MgCp2 adsorbed on bare Co(0001), adsorbed without dissociation, 1.19/nm²
functional: r²SCAN+rVV10
remark: partly dissociated, with a bond stretched by over 18%; at best metastable, as a reacted form is lower in r2SCAN+rVV10
shortest bond from adsorbate Mg to surface Co: 2.60 Å
shortest bond from adsorbate C to surface Co: 2.27 Å
shortest bond from adsorbate H to surface Co: 1.83 Å
largest change in Mg-C bond length on adsorption: 1.211 Å
largest change in C-H bond length on adsorption: 0.042 Å
largest change in C-C bond length on adsorption: 0.031 Å